Simulation summary

Calculations on CdSe on GaInAs2 at +2.5% strain, cation first with HSE06 with PBE spin-orbit shift and PBE potential alignment (remark: positive if it keeps its carrier in the second material) yield a valence band discontinuity of 1.20 eV and a conduction band edge discontinuity at the interface of -0.100 eV.
With HSE (33% exact exchange) defect energies in mass action, we obtain for SnS, doped with 10^18.52 cm⁻³ Na and 10^18.4 cm⁻³ Pb, grown at 300 °C with anion share 1 (remark: an upper limit) a log₁₀ of the concentration of compensating charges in cm⁻³ of 12.
With VASP (PBEsol), we obtain for As-doped ZnTe (10^18.35 cm⁻³) grown at 950 °C with an anion share of 0.42 a decimal logarithm of the hole number density per cubic centimetre of 18.76, a log₁₀ of the concentration of compensating charges in cm⁻³ of 13.51, a decimal logarithm of the solubility in atoms per cubic centimetre of 20.27 and a supersaturation (μ − μ_sat) of -0.835 eV.
With r²SCAN, we obtain for trigonal BaMo2As2 (space group P-3m1, #164) a ΔE_f of -0.44 eV atom⁻¹.